First-principles data

BaAlSbO in P6_3mc | r²SCAN | magnetic moment 0.00 μB/atom
AgFeF4 in R-3 | r²SCAN | largest atomic moment 4.00 μB | magnetisation 0.00 T | lead of parallel spins over the best other order -125 meV per magnetic atom
Ra2AcTaO6 in C2/m | r²SCAN | magnetic moment 0.00 μB/atom
Li2MgNi2O5 in Cm | r2SCAN+U | density 4.58 g/cm³ | states at Fermi level 0.069 per eV per atom